DFT results

Formula, Space group, System, Theory, Remark, Formation energy [eV per atom]
PbSb2Te4, -, isolated sheet, rev-vdW-DF2, -, -0.15
CrFeCN, P-6m2, 3 + 3 superlattice, BLYP, doubtful: it includes the strain energy of another functional's geometry, -0.09